DFT results

Q: What does r2SCAN meta-GGA give for In5P3AsSb (No. 8)?
A: The conduction-band effective mass is 0.04 m_0.

Q: What does r2SCAN meta-GGA give for Ga2Al2N3P (No. 35)?
A: The volume per atom is 13.0 Å³ per atom.

Q: What does r2SCAN meta-GGA give for MgYAl4 (No. 164)?
A: The intrinsic resistivity at 300 K is 25.1 micro-ohm cm.

Task: estimate the HSE06 hybrid DFT result for AgAlGeSe2S2 (No. 5).
Answer: ΔEf -0.62 eV/atom

Task: estimate the r2SCAN meta-GGA result for MnOsSi4 (No. 123).
Answer: lowest Γ-point phonon frequency excluding acoustic modes (imaginary reported as negative) 94.73 cm-1

Q: What does r2SCAN+D3(BJ) give for LuAgOS (No. 67) (remark: doubtful)?
A: The mh* (harmonic average over directions) is 0.665 m_0.

Task: estimate the DFT-LDA result for Ta2Co (No. 140) (remark: doubtful: it includes the strain energy of another functional's geometry).
Answer: ΔEf -0.28 eV/atom

Task: estimate the HSE06 hybrid DFT result for CaZn4S5 (No. 119) (lattice fixed to that of CaZn4Se5).
Answer: theoretical band-gap energy 2.68 eV

Q: What does r2SCAN+SOC give for SrLaPd2As2 (No. 12)?
A: The density of electronic states g(E) within roughly 0.4 eV on either side of the Fermi level is 0.303 states/eV per atom.

Q: What does MS-B86bl give for W2IrPt (No. 123)?
A: The volume per atom is 14.9 Å³ per atom.

Q: What does r2SCAN meta-GGA give for Ti4C2GeAl (No. 187)?
A: The density of electronic states g(E) within roughly 0.2 eV on either side of the Fermi level is 0.373 states/eV per atom.

Q: What does HSE06 hybrid DFT give for BaCaSeS (No. 1)?
A: The theoretical band-gap energy is 2.87 eV.

Task: estimate the r2SCAN meta-GGA result for CdHfF6 (No. 225) (remark: without LO-TO splitting).
Answer: highest optical phonon frequency at Γ 657 cm-1

Q: What does PET-OMAD-S (machine-learned potential) give for HfRuN2 (No. 51)?
A: The ΔEf is -0.70 eV/atom.

Q: What does r2SCAN meta-GGA give for HfTi2Al4 (No. 139)?
A: The volume per atom is 16.9 Å³ per atom.

Task: estimate the MACE-MPA-0 (machine-learned potential) result for NiCuAl2 (No. 119).
Answer: ΔEf -0.38 eV/atom